Computed values

triclinic Bi2HgSn2(100) surface (P-1), thickness t = 8.8 Å by DFT (PBEsol) => E_surf 0.41 J/m²